DFT results

Pt₄NiCu₄, slab cut parallel to the (001) plane, about 7 Å thick (on the ordered crystal's own axes), with Ag for the outermost Cu by WC -> D(E) averaged from about 0.2 eV below to about 0.2 eV above EF 1.001 states/eV per atom
orthorhombic MgSc₃Zn(010) surface [Cmcm], 9.5 Å film by EV93 -> D(E) averaged from about 0.2 eV below to about 0.2 eV above EF 1.217 states/eV per atom
orthorhombic Zr₅TiZn₆(010) surface [Cmmm], 13.8 Å film by HSE12 -> D(E) averaged from about 0.2 eV below to about 0.2 eV above EF 0.303 states/eV per atom
rhombohedral SrPuO₄(112̄0) surface [R3̄m], 5.8 Å film by r2SCAN (remark: doubtful) -> D(E) averaged from about 0.2 eV below to about 0.2 eV above EF 0.311 states/eV per atom, spin polarization near the Fermi level 100 %